Calculated properties

| Compound | Space group | Case | Theory | Remark | Result |
|---|---|---|---|---|---|
| In-Ga-Zn oxide (amorphous, 1:4:1 metal atomic ratio) | - | metal atom (of those within 4 Å) whose 1s level changes most at an O vacancy (charge +2) | HSE06 ΔSCF on r2SCAN geometries | not checked against measurements; a learned potential made the glass; without the cell's charged background, about 0.2 eV higher per unit of positive charge; most sites include a lasting rearrangement of the glass | avg. ΔBE(Ga 2p) (21 Ga sites, vs. mean Ga BE of the defect-free film) 0.43 eV; lowest Ga 2p binding energy shift among 21 Ga sites with respect to the Ga average in the defect-free film -0.69 eV; Ga 2p core-level binding energy shift relative to the Ga average in the defect-free film (maximum over 21 sites where the atom is Ga) 1.49 eV; mean Ga 2p core-level binding-energy shift over the 16 sites bonded to 4 O (relative to the Ga mean in the defect-free film) 0.43 eV; mean Ga 2p core-level binding-energy shift over the 4 sites bonded to 5 O (relative to the Ga mean in the defect-free film) 0.14 eV; avg. ΔBE(Zn 2p) (8 Zn sites, vs. mean Zn BE of the defect-free film) 0.48 eV |
| amorphous In-Ga oxide (In:Ga = 2:1) | - | Ga atom (with a share of the trapped electrons; neighbours O at 1.82, 1.86, 1.92 and 1.94 Å; nearest metal In at 3.01 Å; 1.99 Å from the defect) at an O vacancy (charge 0; the missing O was bonded to 1 In and 2 Ga; nearest metals Ga at 1.7 Å, Ga at 2.0 Å, In at 2.4 Å, In at 2.9 Å and Ga at 3.7 Å) | LAK ΔSCF on r2SCAN geometries | not checked against measurements; a learned potential made the glass; it may ionize in a larger cell | XPS chemical shift ΔEb of the Ga 2p level relative to its mean in the defect-free film -0.13 eV |
| zinc-blende GaP | F-43m | substitutional tin on the phosphorus site, charge -1, atom: Ga with 3 P at 2.36 Å and 1 Sn at 2.50 Å, 2.5 Å from the defect | r2SCAN ΔSCF | such values missed their lab check, which had only other elements; one k-point can split like atoms by about 0.3 eV | binding-energy shift of the Ga 2p photoemission peak from its position in the defect-free material -0.81 eV; initial-state component of the gallium 2p XPS chemical shift, referenced to the defect-free host -0.70 eV; final-state term of the Ga 2p CLS (referenced to the defect-free bulk) -0.11 eV |
| wurtzite ZnO | P63mc | Ag on Zn's site next to Ga on Zn's site, charge 0, atom: Ga with 4 O at 1.82 to 1.88 Å, part of the defect | PBEsol ΔSCF on r2SCAN geometries | such values missed their lab check, which had only other elements | Ga 2p BE shift referenced to the gallium-on-zinc defect with charge +1 -0.52 eV |
| In-Ga-Zn oxide (amorphous, 2:1:3 metal atomic ratio) | - | Ga atom (neighbours O at 1.81, 1.83, 1.88 and 1.98 Å; nearest metal In at 2.99 Å; 2.44 Å from the defect) at interstitial H (charge +1; as a hydroxyl; nearest metals Ga at 2.4 Å, Zn at 2.6 Å, Zn at 2.7 Å, In at 2.7 Å and Ga at 3.0 Å) | LAK ΔSCF on r2SCAN geometries | not checked against measurements; a learned potential made the glass; without the cell's charged background, about 0.2 eV higher per unit of positive charge | XPS chemical shift ΔEb of the Ga 2p level relative to its mean in the defect-free film 0.28 eV |
| amorphous Ga-Zn-O with Ga:Zn = 5:1 | - | Ga atom (neighbours O at 1.86, 1.87, 1.96 and 2.18 Å; H at 1.55 Å; nearest metal Ga at 2.77 Å; 1.55 Å from the defect) at interstitial H (charge -1; as H on metal; nearest metals Ga at 1.6 Å, Ga at 2.1 Å, Ga at 2.5 Å, Ga at 3.0 Å and Ga at 3.7 Å) | LAK ΔSCF on r2SCAN geometries | not checked against measurements; a learned potential made the glass; usually not the lowest form at this charge; includes a lasting rearrangement of the glass; without the cell's charged background, about 0.2 eV higher per unit of positive charge | XPS chemical shift ΔEb of the Ga 2p level relative to its mean in the defect-free film -0.44 eV |
| amorphous In-Ga-Zn oxide (In:Ga:Zn = 3:2:1) | - | Ga atom (with a share of the trapped electrons; neighbours O at 1.86, 1.89 and 1.95 Å; nearest metal Zn at 2.71 Å; 1.67 Å from the defect) at an O vacancy (charge 0; the missing O was bonded to 2 In, 1 Ga and 1 Zn; nearest metals Zn at 1.5 Å, Ga at 1.7 Å, In at 2.2 Å, In at 2.7 Å and In at 3.2 Å) | HSE06 ΔSCF on r2SCAN geometries | not checked against measurements; a learned potential made the glass | XPS chemical shift ΔEb of the Ga 2p level relative to its mean in the defect-free film -0.43 eV |
| coherent epitaxial film of Al₀.₂₅Ga₀.₇₅N on the (0001) surface of GaN | - | Ga atom (bonded to 3 N at 1.95 to 2.00 Å; 1.9 Å from the defect's centre; 6.3 Å into the GaN from the interface at the Ga face (0001) of GaN) at an N vacancy (charge 0; spin moment 1 μB; 6.2 Å into the GaN from the interface at the N face (000-1) of GaN) in a stack | HSE06 ΔSCF | atoms' shifts narrowly missed their lab check; one small model of the interface; the alloy is an ordered stand-in; the mean of any spin-split line; includes a move of the unpaired electrons, which photoemission may not show | Ga 2p BE shift (reference: mean line position inside defect-free GaN) -0.24 eV |
| amorphous InGaZnO₄ capped with amorphous Al₂O₃ | - | Ga atom (bonded to 1 N at 1.78 Å and 2 O at 1.78 to 1.79 Å; bonded to the added N; 0.8 Å into the amorphous InGaZnO4 from the interface) at an O vacancy with 2 N in place of 2 O beside it (charge 0; 0.6 Å into the amorphous InGaZnO4 from the interface) in a stack | HSE06 ΔSCF | atoms' shifts narrowly missed their lab check; one small model of the interface; includes a wider rearrangement of the stack | change in the same atom's Ga 2p binding energy on introducing the defect 0.92 eV |
| amorphous Ga-Zn-O with Ga:Zn = 1:1 | - | Ga atom (with a share of the trapped electrons; neighbours O at 1.87, 1.93 and 1.97 Å; nearest metal Ga at 2.58 Å; 2.96 Å from the defect) at interstitial H (charge -1; as a hydroxyl; nearest metals Zn at 2.6 Å, Ga at 2.6 Å, Zn at 2.7 Å, Zn at 2.8 Å and Ga at 2.9 Å) | LAK ΔSCF on r2SCAN geometries | not checked against measurements; a learned potential made the glass; metals trap two of the electrons; without the cell's charged background, about 0.2 eV higher per unit of positive charge | XPS chemical shift ΔEb of the Ga 2p level relative to its mean in the defect-free film -0.31 eV |
| amorphous Ga2O3 | - | Ga atom (neighbours O at 1.87, 1.88, 2.00 and 2.08 Å; H at 1.77 Å; nearest metal Ga at 2.87 Å; 1.77 Å from the defect) at an O vacancy holding two H (charge +2; as one H on metal and a hydroxyl; the missing O was bonded to 3 Ga; nearest metals Ga at 1.8 Å, Ga at 1.8 Å, Ga at 2.3 Å, Ga at 2.9 Å and Ga at 3.3 Å) | r2SCAN ΔSCF | not checked against measurements; a learned potential made the glass; without the cell's charged background, about 0.2 eV higher per unit of positive charge | XPS chemical shift ΔEb of the Ga 2p level relative to its mean in the defect-free film 0.61 eV |
| amorphous In-Ga-Zn oxide (In:Ga:Zn = 1:3:2) | - | Ga atom (neighbours O at 1.83, 1.86 and 1.96 Å; H at 1.56 Å; nearest metal Ga at 2.90 Å; 1.56 Å from the defect) at an O vacancy holding two H (charge +2; as one H on metal and a hydroxyl; the missing O was bonded to 2 Ga and 2 Zn; nearest metals Zn at 1.5 Å, Ga at 1.9 Å, Zn at 2.2 Å, Ga at 2.3 Å and Ga at 3.3 Å) | r2SCAN ΔSCF | not checked against measurements; a learned potential made the glass; without the cell's charged background, about 0.2 eV higher per unit of positive charge | XPS chemical shift ΔEb of the Ga 2p level relative to its mean in the defect-free film 0.49 eV |
| amorphous InGaZn₄O₇ capped with amorphous Al₂O₃ | - | Ga atom (bonded to 3 O at 1.87 to 1.91 Å and 1 N at 1.90 Å; bonded to the added N; 2.6 Å into the amorphous InGaZn4O7 from the interface) at an O vacancy with added N (charge -1; 0.9 Å into the amorphous InGaZn4O7 from the interface) in a stack | HSE06 ΔSCF | atoms' shifts narrowly missed their lab check; one small model of the interface | Ga 2p XPS peak shift toward higher binding energy from the average position inside the amorphous InGaZn₄O₇ before the defect is introduced -0.62 eV |
| In-Ga-Zn oxide (amorphous, 2:3:1 metal atomic ratio) | - | Ga atom (with a share of the trapped electrons; neighbours O at 1.96, 1.96 and 1.99 Å; nearest metal Zn at 2.32 Å; 2.84 Å from the defect) at interstitial H (charge -1; as a hydroxyl; nearest metals In at 2.6 Å, Ga at 2.8 Å, In at 2.9 Å, Ga at 3.0 Å and In at 3.1 Å) | LAK ΔSCF on r2SCAN geometries | not checked against measurements; a learned potential made the glass; metals trap two of the electrons, and in HSE06 such forms are almost never as stable as charge +1; includes a lasting rearrangement of the glass; without the cell's charged background, about 0.2 eV higher per unit of positive charge | XPS chemical shift ΔEb of the Ga 2p level relative to its mean in the defect-free film -0.58 eV |
| In-Ga-Zn oxide (amorphous, 1:1:2 metal atomic ratio) | - | Ga atom (with a share of the trapped electrons; neighbours O at 1.87, 1.93 and 2.00 Å; nearest metal In at 2.74 Å; 2.22 Å from the defect) at an O vacancy holding one H (charge -1; as H on metal; the missing O was bonded to 1 In, 1 Ga and 2 Zn; nearest metals In at 2.0 Å, Zn at 2.0 Å, Zn at 2.1 Å, Ga at 2.2 Å and Zn at 3.4 Å) | r2SCAN ΔSCF | not checked against measurements; a learned potential made the glass; metals trap two of the electrons, and in HSE06 such forms are almost never as stable as charge +1; without the cell's charged background, about 0.2 eV higher per unit of positive charge | XPS chemical shift ΔEb of the Ga 2p level relative to its mean in the defect-free film -0.15 eV |
| amorphous Ga-Zn-O with Ga:Zn = 2:1 | - | Ga atom (neighbours O at 1.83, 1.88 and 1.90 Å; H at 1.56 Å; nearest metal Ga at 3.00 Å; 1.56 Å from the defect) at interstitial H (charge -1; as H on metal; nearest metals Ga at 1.6 Å, Ga at 2.7 Å, Zn at 3.0 Å, Zn at 3.0 Å and Ga at 3.1 Å) | LAK ΔSCF on r2SCAN geometries | not checked against measurements; a learned potential made the glass; usually not the lowest form at this charge; without the cell's charged background, about 0.2 eV higher per unit of positive charge | XPS chemical shift ΔEb of the Ga 2p level relative to its mean in the defect-free film -0.49 eV |